First-principles data

At the HSE06 level, an O monovacancy complexed with an O monovacancy in zircon-type ZrSiO4 (charge +1, spin 1/2, about C2v symmetry, nucleus: Zr with 6 O at 2.11 to 2.23 Å, 2.95 Å from the atom with the most spin) (remark: hardly checked against measurements for such a metal; much of the isotropic part may be the PAW potential's error; the isotropic part is numerically unsure by about 3 MHz; the orbital term is left out, and may be large; the isotropic part lacks core polarization) shows a ⁹¹Zr isotropic hyperfine coupling constant of 32.5 MHz.